Simulation summary

RPBE gives N diffusion along the coincidence interface of Cu(111) with β-Si3N4(0001) (near-coincidence 9:1 cell, rotated through 0°, Si3N4 layer under -0.3% and -0.3% in-plane strain) (remark: the same calculation in r2SCAN missed its lab check; an idealized interface) a segregation energy referenced to the solute's lowest-energy site in bulk Cu (negative values favor segregation) of -1.75 eV.

DFT (PBEsol) gives F at the Σ3 (112)[1-10] symmetric tilt grain boundary in fcc Cu (1.6 solute atoms per nm²) (remark: the same calculation in r2SCAN missed its lab check) an impurity segregation energy at its preferred segregation site, relative to its preferred site in bulk copper (negative if bound) of -0.41 eV.

RPBE gives Mn diffusion along the coincidence interface of Cu(111) with bcc Ta(110) (domain matching at 14:10 surface unit cells, 10.2° twist, Ta carrying strains of 3.1% and -2.7%) (remark: the same calculation in r2SCAN missed its lab check; an idealized interface) a segregation energy referenced to the solute's lowest-energy site in bulk Cu (negative values favor segregation) of -0.11 eV.

DFT (PBEsol) gives N diffusion along the coincidence interface of Cu(111) with N-terminated WC-type TaN(0001) (near-coincidence 4:3 cell, rotated through 30°, TaN layer under -0.6% and -0.6% in-plane strain) (remark: the same calculation in r2SCAN missed its lab check; an idealized interface) a segregation energy referenced to the solute's lowest-energy site in bulk Cu (negative values favor segregation) of -0.03 eV.

RPBE gives cobalt interfacial diffusion at the coincidence-lattice interface of Cu(111) against Al-terminated Al2O3(0001) in its α phase (near-coincidence 13:4 cell, rotated through 13.9°, Al2O3 layer under -4.2% and -4.2% in-plane strain) (remark: the same calculation in r2SCAN missed its lab check; an idealized interface; the cell's two interfaces act on each other across the thin layer) a segregation energy referenced to the solute's lowest-energy site in bulk Cu (negative values favor segregation) of -0.38 eV.

rev-vdW-DF2 gives Al diffusion along the coincidence interface of Cu(111) with two sheets of graphene (matched at 12:13 surface cells, rotated by 16.1°, graphene strained by -1.5% and -1.5%) (remark: the same calculation in r2SCAN missed its lab check; an idealized interface) a segregation energy referenced to the solute's lowest-energy site in bulk Cu (negative values favor segregation) of -0.08 eV.